First-principles data

compound & case & functional & remark & electronic contribution to the reaction energy [eV] & Gibbs free energy change at 200 °C for gaseous reactants and products each at 1 bar [eV] & Gibbs free energy change at 300 °C for gaseous reactants and products each at 1 bar [eV] & Gibbs free energy change at 400 °C for gaseous reactants and products each at 1 bar [eV] \\
\hline
the reaction TaCl5(g) + 11 SiH2Cl2(g) → TaSi2(s) + 9 SiHCl3(g) + 13/2 H2(g) & - & rev-vdW-DF2 & this method missed its lab check, putting depositions too far uphill & -2.11 & -3.55 & -3.80 & -4.06 \\
reaction Ru(cymene)(chd)(g) + 32 O3(g) → Ru(s) + 16 CO2(g) + 11 H2(g) + 32 O2(g) & chd: 1,3-cyclohexadiene, cymene: p-cymene & RPBE//rev-vdW-DF2 & this method missed its lab check, putting depositions too far uphill & -108.95 & -127.34 & -130.87 & -134.36 \\
the reaction MoO2Br2(g) + 1/2 chd(g) → Mo(s) + 1/3 C6H6(g) + CO2(g) + 2 HBr(g) & chd: 1,3-cyclohexadiene & RPBE//rev-vdW-DF2 & this method missed its lab check, putting depositions too far uphill & 1.60 & 0.33 & 0.10 & -0.13 \\
reaction RhCl(PF3)2(g) + 2 O3(g) → Rh(s) + 2 POF3(g) + 1/2 Cl2(g) + 2 O2(g) & - & rev-vdW-DF2 & this method missed its lab check, putting depositions too far uphill & -7.42 & -8.21 & -8.38 & -8.54 \\
the reaction 6 Al3Ti(s) + Al(C2H5)3(g) → 6 TiC(s) + 19 Al(s) + 15/2 H2(g) & - & RPBE//rev-vdW-DF2 & this method missed its lab check, putting depositions too far uphill & 2.51 & -2.72 & -3.47 & -4.23 \\
reaction 25 NiSi(s) + Ni(acac)2(g) → 13 Ni2Si(s) + 2 SiO2(s) + 10 SiC(s) + 7 H2(g) & acac: acetylacetonate & r2SCAN+rVV10//rev-vdW-DF2 & this method missed its lab check, putting depositions too far uphill & -12.26 & -16.26 & -16.80 & -17.32 \\
reaction 3 MoCl5(g) + SiCl4(g) + 19/2 H2(g) → Mo3Si(s) + 19 HCl(g) & - & rev-vdW-DF2 & this method missed its lab check, putting depositions too far uphill & 3.72 & -0.07 & -0.87 & -1.65 \\
the reaction Ru(acac)2(CO)2(g) + 4 Al(CH3)2Cl(g) + H2(g) → RuAl2(s) + 2 Al(CH3)Cl2(g) + 2 CH3CCC(CH3)O(g) + 2 CO(g) + 6 CH3(g) + 2 H2O(g) & acac: acetylacetonate & rev-vdW-DF2 & this method missed its lab check, putting depositions too far uphill & 15.08 & 8.51 & 7.29 & 6.08 \\
reaction 5/3 Al(C2H5)3(g) + 1/2 [CoCl2]2(g) → CoAl(s) + 2/3 AlCl3(g) + 5 C2H4(g) + 5/2 H2(g) & - & optB88-vdW//rev-vdW-DF2 & this method missed its lab check, putting depositions too far uphill & 0.63 & -3.52 & -4.24 & -4.95 \\
the reaction 20 NiSi2(s) + Ni(iPr-dad)2(g) → Si3N4(s) + 21 NiSi(s) + 16 SiC(s) + 16 H2(g) & iPr-dad: 1,4-diisopropyl-1,4-diazabutadiene & rev-vdW-DF2 & this method missed its lab check, putting depositions too far uphill & -14.26 & -24.87 & -26.33 & -27.83 \\
reaction Rh(Me-amd)(CO)2(g) + 3 SiH2Cl2(g) → RhSi(s) + 2 SiHCl3(g) + CH3NCCH2(g) + HCN(g) + 2 CO(g) + 7/2 H2(g) & Me-amd: N,N'-dimethylacetamidinate & rev-vdW-DF2 & this method missed its lab check, putting depositions too far uphill & 2.80 & -1.23 & -1.93 & -2.64 \\
the reaction IrCp(CO)2(g) + 5 (CH3)2NNH2(g) → Ir(s) + 5 CH3NCH2(g) + 5 HCN(g) + 2 CO(g) + 15/2 H2(g) & - & r2SCAN+rVV10//rev-vdW-DF2 & this method missed its lab check, putting depositions too far uphill & 11.14 & -0.61 & -2.57 & -4.55 \\
reaction Co(tmeda)Cl2(g) + 8/3 SiH4(g) → CoSi2(s) + tmeda(g) + 2/3 SiHCl3(g) + 5 H2(g) & tmeda: tetramethylethylenediamine & RPBE//rev-vdW-DF2 & this method missed its lab check, putting depositions too far uphill & -2.19 & -3.88 & -4.18 & -4.50 \\
reaction Ni(acac)2(g) + Si2H6(g) → NiSi2(s) + 2 CH3C(O)CHCCH2(g) + 2 H2(g) + 2 H2O(g) & acac: acetylacetonate & rev-vdW-DF2 & this method missed its lab check, putting depositions too far uphill & 1.85 & -1.23 & -1.83 & -2.44 \\
reaction 1/2 [CoCl2]2(g) + 3 Si2Cl6(g) → CoSi(s) + 5 SiCl4(g) & - & rev-vdW-DF2 & this method missed its lab check, putting depositions too far uphill & -3.66 & -4.22 & -4.31 & -4.40 \\
the reaction 3 Rh(acac)(CO)2(g) + 4 SiH4(g) → Rh3Si4(s) + 3 CH3CCH(g) + 3 CH2CO(g) + 6 CO(g) + 13/2 H2(g) + 3 H2O(g) & acac: acetylacetonate & rev-vdW-DF2 & this method missed its lab check, putting depositions too far uphill & 7.76 & -3.09 & -5.14 & -7.19 \\